| crystal | space group | case | functional | remark | result |
|---|---|---|---|---|---|
| the gas-phase dissociative ionization e⁻ + In(SH)3 → In(SH)2⁺ + SH + 2 e⁻ | - | - | PBE0-D3(BJ)//ωB97X-D3(BJ) | not checked against measurements | thermochemical threshold energy at 0 K 10.18 eV |
| Ni2Si | Pnma | interstitial B | r²SCAN + defect scattering theory | not checked against measurements | residual resistivity in the dilute limit (averaged over directions) 27.7 μΩ cm per at.%; residual resistivity in the dilute limit (along a) 26.8 μΩ cm per at.%; residual resistivity in the dilute limit (along b) 24.2 μΩ cm per at.%; residual resistivity in the dilute limit (along c) 32.3 μΩ cm per at.% |
| structurally rearranged OH-functionalized amorphous InGaZnO₄ that has adsorbed 6.9 HCl molecules per square nanometer | - | removal of one surface atom as GaCl3(g), lateral cell area of 1.16 nm² | HSE06//r²SCAN+rVV10 | not checked against measurements; a rebuilt layer, which a real surface needn't reach; an upper bound; one patch of a glass that a learned potential made | removal energy (at the easiest site found, with any ligands taken from the surface) 3.82 eV |
| the gas-phase dissociative ionization e⁻ + GaOI → GaI⁺ + O + 2 e⁻ | - | - | PBE0-D3(BJ)//ωB97X-D3(BJ) | not checked against measurements | thermochemical threshold energy at 0 K 12.11 eV |
| gas-phase DEA reaction ZrHF₂ + e⁻ → ZrHF⁻ + F | - | - | ωB97M-V//ωB97X-D3(BJ) | not checked against measurements | thermochemical threshold energy at 0 K 6.10 eV |
| H_i defect in amorphous In-Ga-Zn oxide, cation ratio In:Ga:Zn = 1:1:2 | - | hydroxyl form, q = -1, O bound to Ga/Zn at 1.85/1.97 Å, next-closest O to H 1.65 Å away | r2SCAN | a learned potential made the glass; this method's wavenumbers just missed their lab check | harmonic O-H stretch wavenumber 3085 cm-1; O-H bond length 0.996 Å; Bader charge of H 0.62 e |
| gaseous Fe(PF3)3⁻ | - | quartet, anion of: tris(trifluorophosphine)iron | ωB97X-D3(BJ) | a ground state's spin is unsure | Fe-P distance (center to ligand) 2.074 Å; P-Fe-P angle 98 degrees |
| reaction MoOCl4(g) + 5 BH3(g) → Mo(s) + 4 BH2Cl(g) + BH2OH(g) + 2 H2(g) | - | - | optB88-vdW//rev-vdW-DF2 | this method missed its lab check, putting depositions too far uphill | electronic reaction energy -4.12 eV; reaction free energy with each gas at 1 bar (200 °C) -4.73 eV; reaction free energy with each gas at 1 bar (300 °C) -4.87 eV; reaction free energy with each gas at 1 bar (400 °C) -5.00 eV |
| a 5-atom Mo cluster on bare α-MoO3(010) | - | unreacted with the surface | r²SCAN+rVV10 | this method missed its lab check; an atom lies within the surface; a larger cell may hold a lower, longer shape | energy of the heaped or upright form less the flat-lying form -0.64 eV |
| initially unpassivated aluminum (110) surface with hydrogen adsorbed to an areal density of 6.7 atoms/nm² | - | removal of one surface atom as AlH3(g), lateral cell area of 0.90 nm² | RPBE//r²SCAN+rVV10 | not checked against measurements; a rebuilt layer, which a real surface needn't reach; an upper bound | removal energy (at the easiest site found, with any ligands taken from the surface) 1.13 eV |
| K-substituted polar orthorhombic ZrO₂ with K on 6.25% of cation sites and 4.69% of the O sites vacant to compensate it | - | unstressed, one Zr₃₀K₂O₆₁ special quasi-random structure, single-domain, long axis labelled 1, positive 3 along the polarization relative to the fluorite parent phase | LDA | not checked against measurements; a more distorted form of the stress-free polar phase is lower | elastic constant C11 354 GPa; elastic constant C22 312 GPa; elastic constant C33 315 GPa; elastic constant C23 110 GPa; elastic constant C13 118 GPa; elastic constant C12 143 GPa |
| supported Ag_4 cluster on bare m-HfO₂(1̄11) | - | unreacted with the surface | r²SCAN+rVV10 | this method missed its lab check | energy of the heaped or upright form less the flat-lying form 0.25 eV |